Computed values

Crystal & Symmetry & Theory & Result \\
\hline
Pb$_3$La & Pm-3m, cubic & r2SCAN meta-GGA & near-Fermi-level density of states (DOS, window half-width ≈ 0.2 eV) 0.640 states/eV per atom \\
GaCo$_2$Nb & P4/mmm, tetragonal & PW91 & near-Fermi-level density of states (DOS, window half-width ≈ 0.2 eV) 0.709 states/eV per atom; average Fermi velocity 3.923 10⁵ m/s \\